{"compound": "PdNiSi", "space_group": "P63/mmc", "method": "GGA-PBE", "remark": "doubtful: it includes the strain energy of another functional's geometry", "formation energy [eV per atom]": -0.48}
{"compound": "HfGe2SiO8", "space_group": "Pm", "method": "r²SCAN", "formation energy [eV per atom]": -2.47}
{"compound": "CsCrSe2O6", "space_group": "P6_3mc", "method": "PBE+U", "formation energy [eV per atom]": -1.73}
{"compound": "SnPb2CGe2", "space_group": "P3m1", "method": "r²SCAN", "remark": "doubtful: it includes the strain energy of another functional's geometry", "formation energy [eV per atom]": 0.78}
{"compound": "SnPtTe4", "space_group": "P-3m1", "method": "PET-MAD-S 1.6 (machine-learned potential)", "remark": "doubtful: it includes the strain energy of another functional's geometry", "formation energy [eV per atom]": -0.29}
{"compound": "Mg3SnO", "space_group": "Pm-3m", "method": "rSCAN", "remark": "doubtful: it includes the strain energy of another functional's geometry", "formation energy [eV per atom]": -1.17}
{"compound": "Mg2CdSe2S", "space_group": "Cmc21", "method": "PET-OMAD-S (machine-learned potential)", "formation energy [eV per atom]": -1.04}
{"compound": "FeCoNi2", "space_group": "P-3m1", "method": "PET-OMat-S (machine-learned potential)", "formation energy [eV per atom]": 0.00}
{"compound": "Ga6N5As", "space_group": "Cm", "method": "GGA-PBEsol", "formation energy [eV per atom]": -0.34}
{"compound": "LaAgV2O6", "space_group": "P4/mmm", "method": "GGA-PBE", "formation energy [eV per atom]": -2.33}
{"compound": "ordered In0.5Ga0.5As", "space_group": "Amm2", "method": "GGA-PBE", "formation energy [eV per atom]": -0.28}
{"compound": "ordered Sc0.5Al0.5N", "space_group": "R-3m", "method": "GGA-PBEsol", "remark": "doubtful: it includes the strain energy of another functional's geometry", "formation energy [eV per atom]": -1.63}